We ran learned potential, on a structure that it relaxed and DFT didn't on the (100) surface of Cu2ZnO4 (Fd-3m) and found that its ΔE_ads of H* (MLFF energy, MLFF-optimised geometry) is -2.36 eV, its adsorption energy E_ads of OH (structure optimized and energy computed with a machine-learning interatomic potential) is 0.95 eV and its adsorption energy difference E_ads(H) − E_ads(OH) from MLIP relaxations is -3.32 eV.
We ran PET-MAD, on a structure that it relaxed and DFT didn't on intermetallic Y2RuGa6 (100) (Fm-3m) and found that its ΔE_ads of H* (MLFF energy, MLFF-optimised geometry) is -0.55 eV, its adsorption energy E_ads of CO (structure optimized and energy computed with a machine-learning interatomic potential) is -2.00 eV and its adsorption energy difference E_ads(H) − E_ads(CO) from MLIP relaxations is 1.45 eV.